Computed values

Formula, System, Method, Remark, Result
substitutional N on the Si site 0.5 Å below the Si/Ti-terminated C54-TiSi2(131) surface, a < b < c setting, BEEF-vdW on rescaled rev-vdW-DF2 geometries, "the same calculation in rev-vdW-DF2 missed its lab check on pure metals; metastable, as a structure with a displaced host atom lies lower", "E_form(N_Si) with respect to NH3(g) − 3/2 H2(g) and solid Si 1.16 eV; impurity segregation energy, E(this site) − E(same site type 4.6 Å deep) -1.66 eV"
clean molybdenum (110) versus OH-terminated amorphous HfO2 (6.7 OH/nm²), "initial uptake of MoCl5 after the inhibitor pyridine (100 Pa; a full layer wherever it stays), precursor pressure at the surface 10 Pa", transition-state theory on r2SCAN+rVV10 (no better than guessing on published processes), "this method missed its lab check on sticking probabilities; first steps on ideal surfaces, not a film's selectivity; one patch of a glass that a learned potential made; this approach missed its lab check on selectivity; uptake on HfO2 may be too high; uptake on Mo(110) may be too high", log10 of the uptake rate ratio of Mo(110) to HfO2 at 250 °C 0.0; log10 of the uptake rate ratio of Mo(110) to HfO2 at 400 °C 0.0